Simulation summary

rhombohedral indium oxide in R-3, no. 148, [11-20], [1-100] shear strain component = +2.25%; LDA; energy relative to the unstrained cell 1.599 meV/atom; shear stress 1.706 GPa
L12 Pt3Co, [110], [001] shear strain component = +3.6%; MEAM (force field) (remark: without LO-TO splitting); highest zone-center phonon 217 cm⁻¹
orthorhombic Al2ZnAgCa in Imm2, no. 44; BEEF-vdW; density of states within about 0.2 eV of the Fermi level 0.457 states/eV per atom
YBiO3 in R3c; PBEsol; formation energy -2.42 eV per atom
tetragonal Ag2TiHf in P4mm, no. 99; PBEsol; elastic Debye temperature 300.0 K
La3PSeS in C2; r2SCAN+D4; volume 27.0 Å³ per atom
tetragonal Mo5V2Ta in I4/mmm, no. 139; r2SCAN+SOC; volume 15.3 Å³ per atom
rhombohedral Al2Ga3P4Sb in R3m, no. 160; HSE06; volume 22.0 Å³ per atom
Na3AuO in Pm-3m; SevenNet-0 (machine-learned potential); volume 20.0 Å³ per atom
Mg2SiGeO6 in C2/m; WC; formation energy -2.38 eV per atom
orthorhombic SnHgSe in Cmme, no. 67; PBEsol; volume 25.6 Å³ per atom
monoclinic NbAsP in C2/m, no. 12; SevenNet-0 (machine-learned potential); volume 17.4 Å³ per atom
tetragonal Pt2W in I4/mmm, no. 139; PBEsol (remark: without LO-TO splitting); highest zone-center phonon 179 cm⁻¹
monoclinic Pt3TeS3Se2 in Cm, no. 8; LDA; volume 18.7 Å³ per atom
triclinic CsC4N3 in P-1, no. 2; PBEsol; transverse speed of sound in a polycrystal 1.024 km/s; elastic Debye temperature 119.7 K
rhombohedral Cd7S4Te3 in R3m, no. 160; PBEsol; elastic constant C44 12.93 GPa; Poisson's ratio (Hill average) 0.361; longitudinal speed of sound in a polycrystal 3.602 km/s; transverse speed of sound in a polycrystal 1.682 km/s; elastic Debye temperature 184.6 K